IrSb2 [P2_1/c], tellurium substituting for antimony, Wyckoff 4e, fractional coordinates (0.16, 0.64, 0.32), defect formation energy minimized over allowed chemical potentials by r2SCAN with HSE06 band edges (remark: further charges may be stable) => formation energy with Fermi level in mid gap 0.36 eV
Sr2CaMoO6 [P21/c], Mo vacancy, in the growth that favours it most by r2SCAN with HSE06 band edges => formation energy with Fermi level in mid gap 6.91 eV
ordered W0.5Mo0.5Se2 [P-6m2], molybdenum self-interstitial, in the growth environment that most promotes this defect by r2SCAN+rVV10 with HSE06 band edges (remark: further charges may be stable) => formation energy with Fermi level in mid gap 4.25 eV
PdZnLa2O6 [P2_1/c], fluorine substituting for oxygen, 4e (0.34, 0.21, 0.05), μi from equilibrium with the host's decomposition phases by r2SCAN with HSE06 band edges => formation energy with Fermi level in mid gap 0.93 eV
CdHoCsTe3 [Cmcm], zirconium substituting for holmium, in the growth environment that most promotes this defect by r2SCAN+rVV10 with HSE06 band edges => formation energy with Fermi level in mid gap 0.52 eV
CuBaSeF [P4/nmm], selenium antisite on the fluorine site, in the growth environment that most promotes this defect by r2SCAN with HSE06 band edges => formation energy with Fermi level in mid gap 2.31 eV
BaSiN2 [Cmce], N vacancy, site 8f at 0 0.1 0.42, in the growth that favours it most by r2SCAN with HSE06 band edges => formation energy with Fermi level in mid gap 1.44 eV
C12H12Br2CdN2O2 [P-1], oxygen vacancy, assuming phase equilibrium with the bulk decomposition products by r2SCAN+rVV10 with HSE06 band edges => formation energy with Fermi level in mid gap 0.23 eV